Simulation summary

Heusler Fe₂VSi by r2SCAN, for the best-conducting or the mean polarisation (remark: above a zero of ε1 at 0.70 eV that is too damped to count) → lowest plasmon excitation energy (polarization-averaged or polarized along the best-conducting direction) 21.76 eV
ScI₂ (scandium diiodide) [P3̄m1], wavelength: 633, thickness: 10 by PBEsol, for the best-conducting or the mean polarisation → lowest plasmon excitation energy (polarization-averaged or polarized along the best-conducting direction) 1.59 eV, photon energy at which the interband ε2 reaches 1 for the best-conducting or the mean polarization 0.46 eV